{"formula": "Ti3Re2Pt", "sg": "P4/mmm", "case": "(110) surface", "xc": "DFT (r2SCAN)", "electron work function [eV]": 4.67}
{"formula": "orthorhombic ErNiIr (0 1 3) surface", "sg": "Imma, orthorhombic", "case": "treated as non-magnetic", "xc": "DFT (r2SCAN)", "electron work function [eV]": 3.85}
{"formula": "B20 CoGe (2 0 1) surface", "sg": "P2_13, cubic", "case": "treated as non-magnetic", "xc": "DFT (r2SCAN)", "electron work function [eV]": 4.71}
{"formula": "orthorhombic BiCuS (0 1 0) surface", "sg": "Pnma, orthorhombic", "xc": "DFT (r2SCAN)", "electron work function [eV]": 4.51}
{"formula": "Ti2ZnAl", "sg": "P4/mmm", "case": "(203) surface", "xc": "DFT (r2SCAN)", "electron work function [eV]": 4.23}
{"formula": "orthorhombic LaNi3B (1 2 1) surface", "sg": "Imma, orthorhombic", "case": "treated as non-magnetic", "xc": "DFT (r2SCAN)", "electron work function [eV]": 3.73}
{"formula": "Hf2GeP", "sg": "P63/mmc", "case": "(21-30) surface", "xc": "DFT (r2SCAN)", "electron work function [eV]": 4.12}
{"formula": "monoclinic Pd8Au2Tl (5 1 -1) surface", "sg": "C2/m, monoclinic", "xc": "DFT (r2SCAN)", "electron work function [eV]": 5.06}
{"formula": "monoclinic Ni4AlGe3 (0 1 0) surface", "sg": "Cm, monoclinic", "case": "treated as non-magnetic", "xc": "DFT (r2SCAN)", "electron work function [eV]": 4.73}
{"formula": "CaTlBi2", "sg": "P4/mmm", "case": "(100) surface", "xc": "r²SCAN+rVV10", "electron work function [eV]": 4.05}
{"formula": "DyNiSn", "sg": "Pnma", "case": "(100) surface, no spin", "xc": "DFT (r2SCAN)", "electron work function [eV]": 2.66}
{"formula": "Zr4PdGa", "sg": "P4/mcc", "case": "(201) surface", "xc": "DFT (r2SCAN)", "electron work function [eV]": 3.71}
{"formula": "Mg2Ni3Si Laves phase (11-20) surface", "case": "treated as non-magnetic", "xc": "DFT (r2SCAN)", "electron work function [eV]": 3.92}
{"formula": "CuAu-I-type MnPt (1 0 2) surface", "xc": "DFT (r2SCAN)", "electron work function [eV]": 4.11}
{"formula": "Nb2S", "sg": "C2/m", "case": "(001) surface", "xc": "DFT (r2SCAN)", "electron work function [eV]": 3.61}
{"formula": "orthorhombic ScWB3 (1 3 1) surface", "sg": "Cmcm, orthorhombic", "xc": "DFT (r2SCAN)", "electron work function [eV]": 4.18}
{"formula": "monoclinic Co5Pt2 (0 0 1) surface", "sg": "C2/m, monoclinic", "xc": "DFT (r2SCAN)", "electron work function [eV]": 4.55}
{"formula": "CrB-type YGe (0 1 0) surface", "sg": "Cmcm, orthorhombic", "xc": "DFT (r2SCAN)", "electron work function [eV]": 2.48}
{"formula": "pyrochlore Lu2Ge2O7 (2 1 1) surface", "sg": "Fd-3m, cubic", "xc": "DFT (r2SCAN)", "electron work function [eV]": 5.33}
{"formula": "tetragonal Zr7Pd3 (0 0 1) surface", "sg": "P4/mmm, tetragonal", "xc": "DFT (r2SCAN)", "electron work function [eV]": 4.27}
{"formula": "orthorhombic DyPt3Si2 (1 0 1) surface", "sg": "Imma, orthorhombic", "xc": "DFT (r2SCAN)", "electron work function [eV]": 4.33}
{"formula": "cubic V (2 1 1) surface", "sg": "Pm-3n, cubic", "xc": "DFT (r2SCAN)", "electron work function [eV]": 4.08, "expt.": "V (Im-3m): work function = 4.44 eV (contact potential)"}
{"formula": "Nb5Sb4", "sg": "I4/m", "case": "(110) surface", "xc": "DFT (r2SCAN)", "electron work function [eV]": 4.18}
{"formula": "tetragonal La2AgIn8 (1 1 2) surface", "sg": "P4/mmm, tetragonal", "xc": "DFT (r2SCAN)", "electron work function [eV]": 3.75}
{"formula": "Co3Al4", "sg": "R-3m", "case": "(01-12) surface", "xc": "DFT (r2SCAN)", "electron work function [eV]": 4.53}
{"formula": "monoclinic Zr2Ni6Cu (0 0 1) surface", "sg": "C2/m, monoclinic", "case": "treated as non-magnetic", "xc": "DFT (r2SCAN)", "electron work function [eV]": 4.84}
{"formula": "hexagonal LaAg2Ga3 (20-21) surface", "sg": "P6/mmm, hexagonal", "xc": "DFT (r2SCAN)", "electron work function [eV]": 3.79}
{"formula": "Zr4In2N", "sg": "I41/amd", "case": "(001) surface", "xc": "DFT (r2SCAN)", "electron work function [eV]": 3.88}
{"formula": "monoclinic Sc5C (2 0 -1) surface", "sg": "C2/m, monoclinic", "xc": "DFT (r2SCAN)", "electron work function [eV]": 3.28}
{"formula": "cubic V6AuAl (1 1 1) surface", "sg": "Pm-3, cubic", "xc": "DFT (r2SCAN)", "electron work function [eV]": 3.93}
{"formula": "Y3CBi", "sg": "Cmmm", "case": "(110) surface", "xc": "DFT (r2SCAN)", "electron work function [eV]": 3.07}
{"formula": "monoclinic LaCu3Si2 (2 0 1) surface", "sg": "C2/m, monoclinic", "xc": "DFT (r2SCAN)", "electron work function [eV]": 3.26}